Computed values

According to r2SCAN+rVV10, a freestanding (101)-oriented Hf0.5Zr0.5O2 thin film 8 cation layers thick, cut from the ferroelectric orthorhombic Pca2_1 phase (polar along c, Hf and Zr ordered in alternate layers, after adsorption of 2 H2O on each face of the 37 Å² cell) (remark: not checked against measurements; it may have no barrier to the lower form; only metastable) has a Δd_3,4/d_bulk (cation layers counted from the positive-polarization face) of -0.8 %, a Δd_5,6/d_bulk (cation layers counted from the positive-polarization face) of 0.5 % and a Δd_6,7/d_bulk (cation layers counted from the positive-polarization face) of 3.7 %.